Relaxed structures from a DFT study of Mn on Ge's site at the 90° Shockley partial in Ge (Fd-3m)

They can include metastable forms and reference structures, such as a clean host or a free molecule. Learned potentials proposed many of the starting structures, and made any amorphous part.

The defect in the dipole's cell (Ge575Mn, charge -1, net moment 4 μB), relaxed in r2SCAN:
576
Lattice="19.6782 -19.7375 0.0104 21.9969 19.7375 -0.0297 0 0 16.0607" pbc="T T T"
Ge 20.502 -16.855 0.016
Ge 22.784 -16.02 0.014
Ge 15.743 -13.552 0.009
Ge 22.694 -13.562 0.009
Ge 18.06 -12.73 0.011
Ge 24.973 -12.698 0.007
Ge 11.012 -10.287 0.011
Ge 18.026 -10.262 0.008
Ge 24.945 -10.257 0.003
Ge 20.347 -9.447 0.007
Ge 20.377 -6.984 0.008
Ge 15.734 -6.153 0.002
Ge 22.7 -6.163 0.004
Ge 29.569 -6.216 0.011
Ge 8.61 -6.144 0.009
Ge 29.595 -3.781 0.02
Ge 36.285 -3.77 -0.005
Ge 15.835 -3.684 0.002
Ge 22.806 -3.7 0.004
Ge 3.821 -2.878 0.022
Ge 18.208 -2.875 0.003
Ge 25.136 -2.878 -0.003
Ge 18.527 -0.423 0.01
Ge 1.119 0.415 0.036
Ge 20.864 0.418 -0.007
Ge 7.674 2.917 -0.005
Ge 21.165 2.87 0.003
Ge 35.536 2.854 -0.002
Ge 14.362 3.02 0.017
Ge 23.517 3.695 0.004
Ge 37.838 3.718 -0.015
Ge 16.665 3.768 0.004
Ge 30.67 6.075 0.008
Ge 16.723 6.204 0.007
Ge 23.62 6.158 0
Ge 33.011 6.949 -0.015
Ge 19.029 7.009 0
Ge 25.965 6.961 0.005
Ge 25.987 9.434 -0.001
Ge 12.157 9.459 -0.012
Ge 19.045 9.458 0.003
Ge 14.452 10.268 0.025
Ge 21.35 10.283 -0.006
Ge 28.319 10.255 0.009
Ge 21.308 12.741 -0.007
Ge 28.288 12.735 -0.005
Ge 16.702 13.528 -0.009
Ge 23.614 13.563 -0.01
Ge 23.514 16.024 -0.01
Ge 18.867 16.842 -0.009
Ge 31.883 -2.955 0.12
Ge 3.487 -0.414 0.085
Ge 7.947 0.448 0.073
Ge 30.694 3.57 0.076
Ge 14.416 12.704 0.062
Ge 13.926 0.643 0.275
Ge 32.249 -0.547 0.516
Ge 11.605 0.65 1.305
Ge 34.613 -0.577 1.743
Ge 11.046 3.002 1.842
Ge 12.197 -6.08 1.942
Ge 12.232 -3.575 1.875
Ge 24.356 0.397 1.94
Ge 8.717 7.067 1.938
Ge 17.042 -16.848 2.021
Ge 19.337 -16.014 2.024
Ge 19.234 -13.557 2.018
Ge 26.125 -13.528 1.999
Ge 14.536 -12.751 2.017
Ge 21.536 -12.735 2.015
Ge 14.521 -10.267 2.009
Ge 21.5 -10.279 2.012
Ge 28.376 -10.249 1.983
Ge 30.689 -9.493 2.004
Ge 9.841 -9.436 2.024
Ge 16.854 -9.443 2.019
Ge 23.801 -9.449 2.013
Ge 30.674 -7.075 2.013
Ge 16.883 -6.968 2.022
Ge 23.826 -7.001 2.012
Ge 9.843 -6.926 2.011
Ge 19.226 -6.161 2.018
Ge 26.132 -6.192 2.004
Ge 5.028 -3.69 2.034
Ge 19.332 -3.695 2.021
Ge 26.21 -3.748 2.005
Ge 28.513 -2.975 2.037
Ge 35.16 -2.96 2.008
Ge 21.681 -2.872 2.01
Ge 7.35 -2.827 2.043
Ge 14.678 -2.814 1.988
Ge 29.007 -0.586 1.988
Ge 21.98 -0.418 1.991
Ge 17.495 0.426 2.039
Ge 39.344 0.423 1.99
Ge 4.264 2.886 2.015
Ge 17.726 2.883 2.015
Ge 24.684 2.85 1.994
Ge 27.09 3.617 1.993
Ge 34.244 3.637 1.989
Ge 20.05 3.706 2.011
Ge 6.509 3.767 1.98
Ge 13.275 3.899 1.997
Ge 27.147 6.105 1.997
Ge 34.206 6.121 1.989
Ge 20.151 6.164 2.007
Ge 13.301 6.304 2.011
Ge 29.51 6.905 2.033
Ge 15.609 7.041 2.014
Ge 22.473 6.992 2.005
Ge 29.514 9.414 2.012
Ge 15.607 9.469 2.025
Ge 22.501 9.455 2.004
Ge 17.899 10.289 2.008
Ge 24.824 10.274 2.002
Ge 17.852 12.735 2.007
Ge 24.792 12.743 2
Ge 20.142 13.561 2
Ge 27.113 13.578 2.002
Ge 20.034 16.013 1.993
Ge 22.316 16.848 1.993
Ge 21.997 19.311 2.003
Ge 32.944 -6.234 2.097
Ge 15.18 -0.383 2.085
Ge 4.664 0.434 2.09
Ge 31.93 2.691 2.051
Ge 32.896 -3.799 2.165
Ge 7.08 -0.356 2.198
Mn 31.26 0.341 2.533
Ge 11.742 -0.356 3.609
Ge 35.708 0.367 3.822
Ge 11.128 -2.764 3.91
Ge 38.137 -0.428 3.935
Ge 27.741 0.314 3.904
Ge 9.889 3.854 3.862
Ge 9.875 6.277 3.921
Ge 20.511 -16.85 4.031
Ge 22.79 -16.011 4.032
Ge 15.733 -13.574 4.021
Ge 22.691 -13.56 4.024
Ge 18.052 -12.746 4.025
Ge 24.979 -12.729 4.018
Ge 11.009 -10.301 4.028
Ge 18.025 -10.278 4.022
Ge 24.94 -10.286 4.016
Ge 20.345 -9.458 4.02
Ge 27.232 -9.466 4
Ge 13.337 -9.422 4.008
Ge 20.377 -6.996 4.02
Ge 27.235 -7.039 4.013
Ge 13.351 -6.919 3.986
Ge 29.546 -6.302 4.023
Ge 22.696 -6.167 4.017
Ge 8.68 -6.056 4.03
Ge 15.714 -6.125 4.027
Ge 29.565 -3.898 4.034
Ge 22.803 -3.709 4.014
Ge 36.298 -3.746 4.028
Ge 15.789 -3.644 4.035
Ge 8.666 -3.534 4.023
Ge 3.791 -2.889 4.03
Ge 18.185 -2.86 4.03
Ge 25.123 -2.887 4.008
Ge 3.466 -0.424 4.037
Ge 25.394 -0.432 3.972
Ge 1.137 0.424 4.011
Ge 20.88 0.416 4.032
Ge 28.226 2.759 4.018
Ge 35.494 2.848 3.976
Ge 14.298 2.909 3.981
Ge 21.178 2.871 4.013
Ge 7.623 3.016 4.014
Ge 16.611 3.714 4.018
Ge 23.531 3.692 3.999
Ge 37.815 3.692 3.994
Ge 16.701 6.169 4.019
Ge 23.632 6.16 4.004
Ge 33.005 6.93 4.006
Ge 19.012 6.987 4.012
Ge 25.981 6.967 3.997
Ge 12.162 7.072 4.015
Ge 19.034 9.44 4.009
Ge 26.007 9.45 4.002
Ge 12.152 9.491 4.022
Ge 14.459 10.262 4.035
Ge 21.339 10.271 4.011
Ge 28.345 10.288 4.008
Ge 21.298 12.73 4.007
Ge 28.337 12.787 4.003
Ge 16.701 13.545 4.018
Ge 23.602 13.552 4.004
Ge 23.493 16.01 3.998
Ge 18.874 16.858 3.994
Ge 18.506 -0.407 4.086
Ge 14.037 0.447 4.064
Ge 30.693 3.499 4.066
Ge 30.666 6.031 4.06
Ge 14.43 12.688 4.062
Ge 31.762 -2.916 4.204
Ge 8.049 0.627 4.301
Ge 31.134 -0.561 4.839
Ge 10.359 0.64 5.343
Ge 28.862 -0.671 5.827
Ge 39.33 0.411 5.94
Ge 10.925 2.981 5.871
Ge 17.02 -16.86 6.034
Ge 19.322 -16.028 6.038
Ge 19.225 -13.568 6.035
Ge 26.125 -13.512 6.039
Ge 14.553 -12.738 6.027
Ge 21.529 -12.744 6.034
Ge 14.528 -10.26 6.014
Ge 21.491 -10.288 6.031
Ge 28.386 -10.261 6.002
Ge 23.793 -9.463 6.023
Ge 30.686 -9.464 6.039
Ge 9.838 -9.443 6.035
Ge 16.861 -9.444 6.026
Ge 16.891 -6.974 6.023
Ge 23.809 -7.018 6.027
Ge 30.68 -7.045 6.049
Ge 9.841 -6.937 6.034
Ge 19.232 -6.165 6.025
Ge 26.112 -6.216 6.02
Ge 12.19 -6.088 6.01
Ge 26.164 -3.784 6.025
Ge 5.009 -3.713 6.026
Ge 19.342 -3.703 6.024
Ge 12.219 -3.585 5.986
Ge 28.462 -3.049 6.02
Ge 21.689 -2.874 6.022
Ge 35.154 -2.91 6.03
Ge 7.311 -2.824 6.019
Ge 21.997 -0.422 6.028
Ge 34.86 -0.442 5.96
Ge 24.338 0.413 5.998
Ge 4.27 2.898 6.028
Ge 17.712 2.876 6.027
Ge 24.66 2.866 6.013
Ge 13.236 3.743 5.998
Ge 20.046 3.698 6.017
Ge 27.045 3.657 5.994
Ge 34.311 3.665 6.024
Ge 6.521 3.791 6.043
Ge 27.128 6.133 6.012
Ge 34.232 6.142 6.01
Ge 13.27 6.188 6.006
Ge 20.149 6.161 6.018
Ge 29.483 6.942 6.03
Ge 8.734 7.045 5.957
Ge 15.575 6.997 6.025
Ge 22.475 6.98 6.013
Ge 15.59 9.439 6.038
Ge 22.5 9.444 6.014
Ge 29.503 9.437 6.021
Ge 17.891 10.257 6.016
Ge 24.824 10.26 6.011
Ge 17.856 12.701 6.009
Ge 24.786 12.728 6.008
Ge 20.139 13.56 6.011
Ge 27.104 13.558 6.008
Ge 20.04 16.019 6.004
Ge 22.325 16.851 6.006
Ge 22.022 19.319 5.981
Ge 32.972 -6.253 6.085
Ge 32.935 -3.829 6.126
Ge 14.632 -2.812 6.068
Ge 6.8 -0.385 6.128
Ge 4.496 0.431 6.067
Ge 17.326 0.432 6.096
Ge 31.997 2.78 6.132
Ge 14.898 -0.344 6.203
Ge 32.587 0.368 6.512
Ge 10.226 -0.389 7.622
Ge 10.847 -2.801 7.917
Ge 27.901 0.337 7.884
Ge 36.025 0.377 7.93
Ge 9.891 3.84 7.912
Ge 20.507 -16.855 8.045
Ge 22.787 -16.018 8.044
Ge 15.736 -13.563 8.041
Ge 22.697 -13.56 8.04
Ge 18.054 -12.736 8.044
Ge 24.976 -12.695 8.038
Ge 11.007 -10.297 8.045
Ge 18.022 -10.268 8.04
Ge 24.949 -10.253 8.034
Ge 13.343 -9.453 8.023
Ge 20.343 -9.449 8.038
Ge 27.25 -9.435 8.01
Ge 13.376 -6.964 8.001
Ge 20.372 -6.987 8.039
Ge 27.269 -6.995 8.026
Ge 15.73 -6.157 8.032
Ge 22.696 -6.164 8.035
Ge 8.608 -6.143 8.038
Ge 36.312 -3.791 8.009
Ge 8.522 -3.667 8.028
Ge 15.833 -3.686 8.033
Ge 22.798 -3.702 8.038
Ge 3.82 -2.88 8.049
Ge 18.206 -2.876 8.032
Ge 25.128 -2.881 8.029
Ge 18.529 -0.423 8.039
Ge 25.494 -0.433 7.971
Ge 38.331 -0.432 7.99
Ge 20.867 0.418 8.017
Ge 28.211 2.803 7.988
Ge 35.525 2.819 8.03
Ge 7.674 2.916 8.025
Ge 21.165 2.871 8.029
Ge 14.364 3.02 8.046
Ge 23.518 3.695 8.022
Ge 37.826 3.707 8.026
Ge 16.667 3.768 8.033
Ge 30.65 6.083 8.038
Ge 16.724 6.206 8.033
Ge 23.619 6.158 8.025
Ge 9.868 6.261 7.965
Ge 32.999 6.933 8.015
Ge 12.167 7.035 8.009
Ge 19.031 7.01 8.027
Ge 25.965 6.96 8.023
Ge 25.986 9.433 8.024
Ge 12.16 9.454 8.017
Ge 19.045 9.459 8.028
Ge 14.458 10.258 8.05
Ge 21.351 10.281 8.021
Ge 28.318 10.253 8.031
Ge 21.308 12.74 8.018
Ge 28.287 12.734 8.022
Ge 16.715 13.512 8.014
Ge 23.615 13.561 8.017
Ge 23.513 16.022 8.015
Ge 18.885 16.837 8.015
Ge 29.578 -6.196 8.051
Ge 29.61 -3.752 8.06
Ge 3.489 -0.415 8.11
Ge 1.123 0.415 8.059
Ge 7.946 0.448 8.103
Ge 30.626 3.58 8.054
Ge 14.428 12.691 8.081
Ge 31.92 -2.976 8.18
Ge 13.928 0.642 8.305
Ge 32.5 -0.645 8.764
Ge 11.607 0.649 9.334
Ge 34.803 -0.631 9.783
Ge 12.232 -3.574 9.905
Ge 11.047 3.001 9.871
Ge 17.05 -16.851 10.05
Ge 19.237 -13.556 10.047
Ge 26.126 -13.53 10.029
Ge 14.505 -12.794 10.047
Ge 21.539 -12.731 10.045
Ge 14.501 -10.297 10.039
Ge 21.504 -10.274 10.042
Ge 28.378 -10.252 10.013
Ge 16.84 -9.462 10.049
Ge 30.692 -9.5 10.033
Ge 23.806 -9.44 10.043
Ge 30.682 -7.083 10.04
Ge 23.833 -6.988 10.041
Ge 9.841 -6.925 10.041
Ge 19.218 -6.168 10.048
Ge 26.142 -6.172 10.034
Ge 12.196 -6.08 9.972
Ge 26.23 -3.719 10.036
Ge 35.22 -3.024 10.045
Ge 21.671 -2.874 10.042
Ge 14.678 -2.813 10.018
Ge 28.789 -0.458 10
Ge 21.963 -0.418 10.028
Ge 24.331 0.405 9.981
Ge 39.371 0.422 10.015
Ge 4.265 2.885 10.045
Ge 17.728 2.885 10.046
Ge 24.665 2.858 10.027
Ge 34.172 3.527 10.026
Ge 27.061 3.639 10.022
Ge 20.054 3.706 10.041
Ge 6.51 3.766 10.011
Ge 13.277 3.897 10.027
Ge 27.133 6.122 10.028
Ge 34.16 6.051 10.02
Ge 20.152 6.165 10.037
Ge 13.303 6.301 10.04
Ge 15.612 7.037 10.043
Ge 22.475 6.99 10.035
Ge 8.718 7.064 9.968
Ge 29.507 9.426 10.041
Ge 22.5 9.454 10.034
Ge 17.904 10.283 10.038
Ge 24.824 10.271 10.032
Ge 17.861 12.727 10.036
Ge 24.79 12.741 10.03
Ge 20.148 13.556 10.03
Ge 27.111 13.576 10.031
Ge 20.043 16.007 10.022
Ge 22.323 16.846 10.023
Ge 22.016 19.31 10.031
Ge 19.343 -16.013 10.054
Ge 9.838 -9.435 10.053
Ge 16.873 -6.981 10.052
Ge 32.969 -6.285 10.129
Ge 5.024 -3.691 10.064
Ge 19.324 -3.7 10.053
Ge 28.543 -2.921 10.073
Ge 7.347 -2.828 10.073
Ge 15.183 -0.382 10.115
Ge 4.659 0.432 10.121
Ge 17.499 0.427 10.07
Ge 31.706 2.762 10.134
Ge 29.494 6.923 10.061
Ge 15.612 9.464 10.053
Ge 32.952 -3.863 10.182
Ge 7.076 -0.357 10.228
Ge 31.077 0.356 10.439
Ge 11.742 -0.355 11.638
Ge 11.127 -2.762 11.94
Ge 35.79 0.361 11.862
Ge 9.889 3.851 11.892
Ge 15.731 -13.579 12.049
Ge 24.979 -12.73 12.047
Ge 24.939 -10.287 12.045
Ge 20.344 -9.458 12.049
Ge 27.231 -9.469 12.028
Ge 13.335 -9.425 12.037
Ge 20.376 -6.996 12.049
Ge 27.231 -7.043 12.04
Ge 13.35 -6.92 12.015
Ge 29.541 -6.314 12.042
Ge 22.695 -6.166 12.047
Ge 22.799 -3.708 12.044
Ge 25.121 -2.886 12.04
Ge 25.354 -0.428 12.023
Ge 38.187 -0.433 11.968
Ge 1.134 0.422 12.05
Ge 27.672 0.371 11.992
Ge 35.495 2.831 12.005
Ge 14.299 2.909 12.012
Ge 21.177 2.873 12.049
Ge 7.623 3.014 12.045
Ge 16.613 3.715 12.049
Ge 23.531 3.694 12.042
Ge 37.815 3.69 12.016
Ge 23.63 6.162 12.04
Ge 9.875 6.274 11.951
Ge 33.001 6.928 12.038
Ge 19.013 6.987 12.044
Ge 25.978 6.968 12.04
Ge 12.163 7.067 12.044
Ge 19.035 9.44 12.044
Ge 26.004 9.451 12.037
Ge 21.34 10.27 12.043
Ge 28.341 10.292 12.042
Ge 21.299 12.728 12.042
Ge 28.334 12.79 12.034
Ge 23.603 13.55 12.037
Ge 23.492 16.009 12.033
Ge 18.894 16.849 12.031
Ge 20.515 -16.851 12.061
Ge 22.793 -16.011 12.061
Ge 22.692 -13.561 12.053
Ge 18.051 -12.747 12.052
Ge 11.007 -10.3 12.055
Ge 18.023 -10.28 12.051
Ge 8.679 -6.054 12.059
Ge 15.712 -6.127 12.057
Ge 29.562 -3.91 12.055
Ge 36.327 -3.772 12.078
Ge 15.787 -3.645 12.065
Ge 8.665 -3.532 12.053
Ge 3.791 -2.89 12.063
Ge 18.182 -2.86 12.061
Ge 3.464 -0.425 12.072
Ge 18.504 -0.406 12.121
Ge 14.038 0.448 12.094
Ge 20.879 0.418 12.074
Ge 28.173 2.806 12.07
Ge 30.646 6.085 12.102
Ge 16.702 6.169 12.051
Ge 12.155 9.484 12.05
Ge 14.467 10.244 12.07
Ge 14.447 12.665 12.103
Ge 16.716 13.524 12.057
Ge 31.791 -3.012 12.195
Ge 30.614 3.583 12.168
Ge 8.047 0.625 12.331
Ge 31.214 -0.662 12.71
Ge 10.359 0.639 13.373
Ge 28.923 -0.653 13.807
Ge 10.924 2.98 13.902
Ge 14.53 -10.256 14.042
Ge 28.385 -10.264 14.03
Ge 26.118 -6.208 14.047
Ge 12.19 -6.086 14.039
Ge 12.218 -3.584 14.015
Ge 28.48 -3.035 14.038
Ge 34.908 -0.442 13.972
Ge 39.323 0.41 13.995
Ge 13.236 3.742 14.029
Ge 34.32 3.676 14.045
Ge 13.27 6.188 14.038
Ge 34.237 6.151 14.04
Ge 8.733 7.043 13.986
Ge 22.474 6.981 14.049
Ge 22.5 9.445 14.048
Ge 24.823 10.261 14.047
Ge 24.786 12.729 14.042
Ge 20.139 13.56 14.048
Ge 27.104 13.559 14.042
Ge 20.041 16.019 14.048
Ge 22.326 16.851 14.044
Ge 22.017 19.318 14.025
Ge 17.022 -16.858 14.06
Ge 19.324 -16.027 14.064
Ge 19.227 -13.566 14.063
Ge 26.124 -13.514 14.069
Ge 14.558 -12.733 14.055
Ge 21.53 -12.743 14.062
Ge 21.493 -10.285 14.06
Ge 23.796 -9.46 14.052
Ge 30.686 -9.47 14.064
Ge 9.838 -9.439 14.064
Ge 16.863 -9.441 14.055
Ge 30.678 -7.052 14.071
Ge 16.892 -6.972 14.052
Ge 23.814 -7.012 14.055
Ge 9.841 -6.934 14.062
Ge 32.973 -6.265 14.112
Ge 19.234 -6.163 14.055
Ge 26.177 -3.772 14.05
Ge 5.009 -3.712 14.06
Ge 19.342 -3.702 14.054
Ge 21.69 -2.873 14.054
Ge 35.151 -2.915 14.055
Ge 7.311 -2.824 14.051
Ge 14.632 -2.811 14.099
Ge 22 -0.421 14.072
Ge 4.495 0.43 14.101
Ge 17.323 0.432 14.128
Ge 24.343 0.413 14.064
Ge 31.997 2.815 14.145
Ge 4.27 2.898 14.059
Ge 17.712 2.877 14.06
Ge 24.66 2.867 14.061
Ge 20.046 3.699 14.053
Ge 27.045 3.659 14.079
Ge 6.52 3.789 14.073
Ge 27.127 6.136 14.06
Ge 20.148 6.161 14.052
Ge 15.576 6.994 14.061
Ge 29.477 6.958 14.085
Ge 15.591 9.436 14.079
Ge 29.5 9.448 14.058
Ge 17.892 10.255 14.055
Ge 17.858 12.699 14.056
Ge 32.932 -3.843 14.163
Ge 6.799 -0.385 14.161
Ge 14.896 -0.344 14.234
Ge 32.629 0.399 14.345
Ge 10.227 -0.389 15.653
Ge 10.848 -2.802 15.947
Ge 9.891 3.841 15.942
Ge 27.246 -9.442 16.038
Ge 13.379 -6.958 16.029
Ge 25.562 -0.438 16.007
Ge 38.283 -0.43 16.036
Ge 28.022 0.288 15.966
Ge 35.962 0.394 16
Ge 28.273 2.771 16.04
Ge 9.867 6.263 15.996
Ge 12.165 7.038 16.04
Ge 13.349 -9.444 16.053
Ge 27.261 -7.005 16.053
Ge 8.524 -3.667 16.059
